compound	system	method	remark	q (E_VBM ≤ EF ≤ E_CBM, Si0.5Ge0.5) [e]
normal Si–Si bond in the vicinity of the Si0.5Ge0.5(001)/SiO2 interface (Si0.5Ge0.5 at the in-plane lattice constant of Si)	1.5 Å into the Si0.5Ge0.5 from interface 1, at a site bonded to 1 Ge + 1 O + 2 Si	HISS	one site in one model; shallow levels aren't counted	0.00